crystal  space group  method  remark  calculated band gap [eV]  experiment
trigonal LaAgZnAs$_2$  P3m1  r2SCAN  -  0.56  -
C9H3Cl3N4O5  P21  HSE06  -  3.69  -
tetragonal KBS$_2$O$_8$  P4/ncc  HSE06  -  8.53  -
rhombohedral NaScIn$_2$Br$_6$  R3  r2SCAN+rVV10  -  2.73  -
rhombohedral YbFeF$_6$  R$\bar{3}$  HSE06  -  5.24  -
tetragonal La$_2$Pd$_3$AlSi$_4$  P$\bar{4}$m2  r2SCAN  -  0.00  -
monoclinic Pd$_5$Sb$_2$Te$_2$  C2/m  HSE06  -  0.00  -
tetragonal KFeIrP$_2$  I$\bar{4}$m2  HSE06  -  0.00  -
triclinic C$_6$H$_5$Cl$_3$KNO$_5$Ru  P$\bar{1}$  HSE06  -  3.22  -
RaSrTa2O7  Immm  HSE06  -  3.74  -
tetragonal ZnIn$_2$Se$_4$ (zinc indium selenide)  I$\bar{4}$  HSE06  -  1.95  band gap 1.82 eV (defect chalcopyrite, photoelectric)
rhombohedral Rb$_2$KAg$_3$As$_2$  R$\bar{3}$m  HSE06  -  1.90  -
K4Mg3Cl10  I4/mmm  HSE06  -  6.12  -
monoclinic CrO$_2$F$_2$ (chromyl fluoride)  P2$_1$/c  HSE06  -  4.21  -
cubic LiYNiGe  F$\bar{4}$3m  r2SCAN  -  0.70  -
tetragonal BaTiNiP$_2$  I$\bar{4}$m2  HSE06  -  0.34  -
orthorhombic K$_2$Ir(NH$_3$)Cl$_5$  Pnma  HSE06  -  3.55  -
Li2Nd2Si3  Cmcm  r2SCAN  4f levels left out  0.00  -
monoclinic Na$_3$DyEr$_2$S$_6$  C2/m  HSE06  4f levels left out  3.23  -
MnZn2H5  Imm2  HSE06  -  2.55  -
BaGd2Sc2O7  P42/mnm  HSE06  -  5.25  -
monoclinic C$_2$H$_8$Cl$_3$MnN  P2$_1$/c  HSE06  -  5.53  -
tetragonal Ca$_4$PdPt  P4/mmm  r2SCAN  -  0.00  -
monoclinic K$_5$Zr$_2$F$_{13}$  C2/m  HSE06  -  8.64  -